Simulation summary

optB88-vdW gives orthorhombic Al₃B₅N₈ (Imm2) (remark: doubtful) a harmonic average of the effective mass of holes over crystal directions of 1.662 m₀.
DFT (r2SCAN) gives In5PAs4 (Cm) (remark: doubtful: the gap is so narrow that the bands may be inverted) a harmonic average of the effective mass of holes over crystal directions of 0.052 m₀.
DFT (PBEsol) gives cubic CsCaHfNbO₆ (F-43m) (remark: doubtful) a harmonic average of the effective mass of holes over crystal directions of 1.418 m₀.
DFT (PBEsol) gives orthorhombic RbTlTe (Pnma) a harmonic average of the effective mass of holes over crystal directions of 1.046 m₀.